Calculated properties

formula; space group; functional; remark; result
Mg2CoSe3; Imm2; r2SCAN+rVV10; -; "maximum atomic magnetic moment μ_max 2.39 Bohr magnetons; magnetization 0.00 T; energy by which FM order is favored over the best competing order -41 meV per magnetic atom"
Ni4CoGeO8; F-43m; r2SCAN+U; -; "maximum atomic magnetic moment μ_max 2.91 Bohr magnetons; magnetization 0.25 T; energy by which FM order is favored over the best competing order -157 meV per magnetic atom"
SrRu2Te5; Pmn21; r²SCAN; the magnetic order is undecided; "maximum atomic magnetic moment μ_max 0.30 Bohr magnetons; magnetization 0.03 T; magnitude of the spin polarisation of the Fermi-level density of states 25 %; energy by which FM order is favored over the best competing order 0.0 meV per magnetic atom"
Co3Ni4; I4/mmm; r²SCAN; -; "maximum atomic magnetic moment μ_max 1.99 Bohr magnetons; magnetization 1.30 T; magnitude of the spin polarisation of the Fermi-level density of states 68 %; energy by which FM order is favored over the best competing order 43 meV per magnetic atom"